Calculated properties

crystal	space group	system	functional	remark	mean distance to the nearest neighbour [Å]	distance between the film's outermost nuclei [Å]	shortest distance between two atoms [Å]
(100)-oriented HfZrO<sub>4</sub> surface	#12	11.8 Å thin film	PBE	doubtful: the cell's symmetry or starting geometry may have kept it from a lower structure	2.150	10.44	2.119
(11-20)-oriented Ti<sub>4</sub>SiPd surface	#187	9.0 Å thin film	PBE	-	2.558	7.034	2.505